rhombohedral Ti2InC [R3m, rhombohedral] by DFT (LDA) (remark: doubtful: it includes the strain energy of another functional's geometry) => formation energy per atom -0.74 eV per atom
LaIrSiO [P4/nmm] by MACE-MPA-0 (machine-learned potential) => formation energy per atom -1.93 eV per atom
rhombohedral Sr3CaN2Cl2 [R-3m, rhombohedral] by DFT (r2SCAN) => formation energy per atom -1.66 eV per atom
rhombohedral SnTiPtSe6 [R3, rhombohedral] by MS-PBEl (remark: doubtful: it includes the strain energy of another functional's geometry) => formation energy per atom -0.55 eV per atom
tetragonal CaZnGa6 [P4/mmm, tetragonal] by DFT (r2SCAN) => formation energy per atom -0.08 eV per atom
tetragonal Hf2MoAg [P4/mmm, tetragonal] by PET-MAD-S 1.6 (machine-learned potential) => formation energy per atom -0.13 eV per atom
monoclinic Sr2PtI [P21/m, monoclinic] by hybrid DFT (HSE06) => formation energy per atom -1.22 eV per atom
rhombohedral CdGaSbSe [R3m, rhombohedral] by PET-OMAD-S (machine-learned potential) => formation energy per atom -0.34 eV per atom
MgGa2GeO6 [R3] by DFT (r2SCAN) => formation energy per atom -2.19 eV per atom
tetragonal V2CuGa [P4/mmm, tetragonal] by revTPSS => formation energy per atom -0.18 eV per atom
rhombohedral La2GaCoO6 [R-3, rhombohedral] by LAK (remark: doubtful: it includes the strain energy of another functional's geometry) => formation energy per atom -2.86 eV per atom
orthorhombic Sn2Si3 [Imm2, orthorhombic] by DFT (PBEsol) => formation energy per atom 0.14 eV per atom